First-principles data

| crystal | system | method | remark | adsorption energy of the intact molecule, negative when bound [eV] |
|---|---|---|---|---|
| bare Cu(111) surface | tricarbonyl(trimethylenemethane)ruthenium adsorbed on a full inhibitor layer of 1-hexyne (bound by BuCCH → C6H9* + ½ H2; 6.1 per nm²), lateral cell area: 1.48 nm² | optB88-vdW//r2SCAN+rVV10 | not checked against measurements | -0.38 |
| bare W(110) surface | bis(ethylcyclopentadienyl)ruthenium adsorbed on a full inhibitor layer of aniline (bound by aniline → C6H6N* + ½ H2; 2.0 per nm²), less one molecule per cell,, lateral cell area: 1.48 nm² | rev-vdW-DF2//r2SCAN+rVV10 | not checked against measurements | -2.95 |
| OH-terminated amorphous SiO2 (4.1 OH nm⁻²) | HfI4 adsorbed on a full inhibitor layer of butylphosphonic acid (bound by BuPO3H2 + OH* → PC4H10O3* + H2O; 3.4 per nm²), lateral cell area: 1.45 nm² | HSE06-D3(BJ)//r2SCAN+rVV10 | not checked against measurements; one patch of a glass that a learned potential made; the slab has a lower form | -2.02 |
| a-Si3N4 with 4.3 NH2/nm² and 4.3 NH/nm² | bis(cyclopentadienyl)ruthenium adsorbed on a full inhibitor layer of acetylacetone (enol) (bound by Hacac + NH2* → C5H7O2* + NH3; 3.4 per nm²), less one molecule per cell,, lateral cell area: 1.16 nm² | HSE06-D3(BJ)//r2SCAN+rVV10 | not checked against measurements; one patch of a glass that a learned potential made; the slab has a lower form | -0.73 |